Computed values

compound; space group; theory; result; experiment
potassium hexafluorophosphate (KPF6); R-3; HSE06 hybrid DFT; "computed least direct gap 9.77 eV; density 2.29 g/cm³; energy above competing phases -182 meV/atom"; KPF6 (phase not stated): density 2.55 g/cm³ (298 K)
ZrMnB4; Pbam; r2SCAN meta-GGA; "density 5.86 g/cm³; energy above competing phases -2 meV/atom; cohesive energy 6.30 eV/atom; states at Fermi level 0.25 per eV per atom"; -